Computed values

Calculations on crystalline GaP (F-43m) containing 6.25 Cd_Ga impurities per hundred Ga sites (1.5×10²¹ cm⁻³) (neutral dopants in a periodic supercell, undoped r2SCAN lattice parameters, without SOC) with r²SCAN (remark: not checked against measurements) yield a number of free holes per dopant of 1.
With ωB97M-V//ωB97X-D3(BJ), we obtain for the gas-phase dissociative electron attachment e⁻ + Ti(NMe2)3(O2CH) → Ti(NMe2)2(O2CH) + NMe2⁻ (remark: not checked against measurements) a thermochemical threshold energy at 0 K of 2.29 eV.
Calculations on an O vacancy near the interface of amorphous HfO₂ on monolayer MoS₂ (3.1 Å into the amorphous HfO2 from interface 1, total charge +2, reaction: among the atoms of H in the O vacancy + H on a nearby anion, a step that breaks O-H and forms Hf-H, O-H and O-H) with r2SCAN+rVV10 (remark: one path at one site in one model; a more direct path may be much lower; not checked against measurements) yield a forward barrier of 1.58 eV and a reverse barrier of 1.24 eV.
Calculations on the reaction C2H5* + H* → C2H6(g) (recombinative desorption) at two bonded surface atoms (Ga-C2H5 and P-H) on otherwise clean GaP(110) (1.25 nm² cell) with r2SCAN+rVV10 (remark: its k-points omit Γ, so the gap may be too wide) yield a highest occupied level of the slab (before the step, relative to vacuum) of -5.57 eV, a lowest unoccupied level of the slab (before the step, relative to vacuum) of -3.68 eV and a highest occupied level of the slab (after the step, with any gaseous product gone, relative to vacuum) of -5.79 eV.
With DD-PBE0 on HSE06 geometries, we obtain for a complex of antisite silicon on the nitrogen sublattice and antisite silicon on the nitrogen sublattice (Si_N–Si_N) in beta-trisilicon tetranitride [No. 176] (charge -1, spin 1/2, on the N site with 3 Si at a mean 1.73 Å and the N site with 3 Si at a mean 1.73 Å, about C1 symmetry, nucleus: Si with 3 N at 1.75 to 1.81 Å and 1 Si at 2.17 Å, with the most spin) (remark: this charge is never the stable one; the isotropic part lacks core polarization) an isotropic ²⁹Si hyperfine coupling a of -83.9 MHz and an axial ²⁹Si hyperfine coupling b (A∥ = a + 2b) of -18.6 MHz.
With TASK on r2SCAN geometries, we obtain for heavily hafnium-doped GaN (P63mc, 6.25% of the gallium replaced, 2.7×10²¹ dopant atoms/cm³) (neutral dopants in a periodic supercell, undoped r2SCAN lattice parameters, without SOC) (remark: not checked against measurements) a mean energy of the lowest Hf d level in the conduction band (above the valence band edge) of 5.04 eV, a bottom of the lowest Hf d level in the conduction band (above the valence band edge) of 4.82 eV, a top of the lowest Hf d level in the conduction band (above the valence band edge) of 5.39 eV, a filling of the lowest Hf d level in the conduction band of 0.0 % and a share on Hf of the lowest Hf d level in the conduction band of 54 %.
Calculations on a shorted capacitor of polar (Pca21) HfO2 (001) between Mo(110) electrodes (8 cation planes thick, bcc Mo strained to fit the film, abrupt single-domain model, polarization counted from cubic fluorite, polarized from bottom to top, with one O moved from the film's outermost layer into the electrode at the bottom interface, one per 79 Å², neutral cell) with RPBE on r2SCAN+rVV10 geometries (remark: the same calculation in r2SCAN+rVV10 missed its lab check) yield an energy to move that O into the electrode of 2.95 eV.
With RPBE on r2SCAN geometries, we obtain for the recoil ejection of Mo from the surface of molybdenum (100) (clean starting surface, added fluorine coverage 2.5 nm⁻²) (surface-normal outward recoil, Mo with 9 Mo-Mo / 1 Mo-F bonds to the surface, 1.70 Å below the topmost atom, lateral cell 0.79 nm², 0 K) (remark: the same calculation in r2SCAN missed its lab check on differences between elements' cohesive energies) a frozen-atom removal energy (to take neutral Mo far away with every atom frozen) of 6.78 eV.
Calculations on a Ga atom (neighbours O at 1.82, 1.86 and 1.93 Å; nearest metal Zn at 2.57 Å; 1.89 Å from the defect) with the most spin in its sphere at an O vacancy holding one H (charge 0; as H on metal; the missing O was bonded to 1 Ga and 2 Zn; nearest metals Zn at 1.6 Å, Ga at 1.9 Å, Zn at 1.9 Å, Zn at 3.1 Å and Zn at 3.5 Å) in amorphous Ga-Zn-O with Ga:Zn = 1:5 with HSE06 on r2SCAN geometries (remark: not checked against measurements; a learned potential made the glass; it may ionize in a larger cell; this method's Ga and In couplings were 30 to 70% too small in two measured radicals; the isotropic part lacks core polarization; this form is never the stable one in HSE06) yield an isotropic ⁶⁹Ga hyperfine coupling of 2162 MHz, a principal ⁶⁹Ga hyperfine value (smallest in size) of 2082 MHz, a principal ⁶⁹Ga hyperfine value (middle in size) of 2085 MHz and a principal ⁶⁹Ga hyperfine value (largest in size) of 2320 MHz.
With DD-PBE0 on HSE06 geometries, we obtain for a substitutional chromium impurity at the silicon site (Cr_Si) in sinoite (disilicon dinitride oxide) (charge -2, spin 2, about C1 symmetry, nucleus: O with 1 Si at 1.58 Å and 1 Cr at 1.90 Å, 1.9 Å from the atom with the most spin) an isotropic ¹⁷O hyperfine coupling a of 1.39 MHz, an axial ¹⁷O hyperfine coupling b (A∥ = a + 2b) of 1.36 MHz, a quadrupole coupling eQVzz/h of ¹⁷O of -2.56 MHz and a net spin on the atom (in its Voronoi cell) of 0.072 electrons.
Calculations on H loss from NH₃* to give NH₂* and H* on the Si-terminated (10-12) facet of NbSi₂ already carrying 5.9 N adatoms per nm² (surface cell area 1.53 nm²) with harmonic transition-state theory on RPBE//rev-vdW-DF2 (remark: the surface itself rearranges; the layer rearranges into a lower form than its reference; an adsorbed state may be short-lived; the layer has a lower arrangement that the search missed; counts from the reactant's rearranged layer; the top may be too high, as its layer is in a higher form than the reactant's) yield a log10 of the forward rate constant in s⁻¹ (200 °C) of -0.1, a log10 of the forward rate constant in s⁻¹ (300 °C) of 2.0 and a log10 of the forward rate constant in s⁻¹ (400 °C) of 3.5.
With PBE0-D3(BJ) on r2SCAN+rVV10 geometries, we obtain for one triplet O2 molecule in Ta₂O₅ in the amorphous state (remark: not checked against measurements; a learned potential made the glass; the search can miss sites where the gas takes an electron or reacts; in some cells the barrier is only a lower bound for its path, or one of the path's saddles is unconfirmed, so the barrier may be too low, or a lower path may be missing, or the gas only turns or shifts at the saddle, or the top is approximate, as no saddle converged) a barrier to permeation (highest point of the easiest path through the glass, relative to the free gas, median over 5 cells) of 2.43 eV and a barrier to diffusion (highest point of the easiest path through the glass, relative to the lowest site, median over 5 cells) of 2.23 eV.
With PBEsol on r2SCAN geometries, we obtain for one impact of a neutral 25 eV Ar atom on hydroxylated (-111) surface of monoclinic HfO₂, with 2.3 terminal and 2.3 bridging OH per nm², after 3.1 OH per nm² have been exchanged for Cl (along the surface normal, aiming point 0.1 Å from the uppermost Hf atom, trajectory missing O at the top by 1.87 Å and Hf 1.0 Å below the top by 0.10 Å, 0 K slab, at the instant of maximum force on the projectile) (remark: not checked against measurements; one trajectory, not a mean) a potential energy (relative to the slab at rest and the projectile far away) of 19.16 eV.
Calculations on an O atom (bonded to 1 Ga and 3 Zn; 3.13 Å from the defect) at interstitial H (charge -1; as H on metal; nearest metals Zn at 1.6 Å, Zn at 1.7 Å, Zn at 2.9 Å, Zn at 3.1 Å and Ga at 3.2 Å) in amorphous Ga-Zn-O with Ga:Zn = 1:2 with HSE06 on r2SCAN geometries (remark: such values missed their lab check; a learned potential made the glass; usually not the lowest form at this charge) yield a quadrupole coupling C_Q of ¹⁷O of -2.74 MHz.
With ωB97M-V/SMD//B3LYP-D4, we obtain for the scission of the germanium–oxygen bond in Ge(OH)₃-OSiH₃ (a molecular model for the oxide of SiGe) by HF in water (4 added explicit waters, c(etchant) = 1 mol/L, along the associative path) (remark: this method missed its lab check) a Gibbs energy of the reactant complex relative to the separated reactants (25 °C) of 24.2 kJ/mol, a Gibbs energy of the first transition state relative to the separated reactants (Ge-F forms, 25 °C) of 38.9 kJ/mol, a Gibbs energy of the first intermediate relative to the separated reactants (adduct, 25 °C) of 21.7 kJ/mol, a Gibbs energy of the second transition state relative to the separated reactants (H transfer, 25 °C) of 23.7 kJ/mol, a Gibbs energy of the second intermediate relative to the separated reactants (adduct, 25 °C) of 22.6 kJ/mol and a Gibbs energy of the third transition state relative to the separated reactants (Ge-O breaks, 25 °C) of 29.9 kJ/mol.
With ωB97M-V/SMD//B3LYP-D4 with 12 explicit outer waters, we obtain for the aqueous half-reaction [TeOF3(OH)2]⁻ + 2 H⁺ + 2 e⁻ ⇌ [TeF3(OH)2]⁻ + H2O (remark: the method's mean absolute error on like measurements is 0.19 V) a standard reduction potential vs SHE of 1.15 V.